## Au₂CdI₄ (No. 121)
HSE06 results
ρ_calc: 6.315 g cm⁻³
avg. NN distance r_NN: 2.810 Å
lattice constant a: 6.511 Å
c: 12.58 Å
avg. NN distance at the Au site (4 neighbors): 2.808 Å

## ordered Ta₁.₅Nb₁.₅S₂ (No. 38)
vdW-DF2 results
mean atomic volume: 19.8 A^3/atom

## Sc₄Co (No. 2)
r2SCAN+rVV10 results
near-Fermi-level density of states (DOS, window half-width ≈ 0.4 eV): 1.082 states/eV per atom

## HfTaN (No. 65)
r2SCAN+SOC results
near-Fermi-level density of states (DOS, window half-width ≈ 0.2 eV): 0.477 states/eV per atom